Compound	Symmetry	Case	Functional	Volume [Å³ per atom]
W3Ti	P2/m	uniaxially strained by +1.5% along [001]	PET-MAD-S 1.6 (machine-learned potential)	16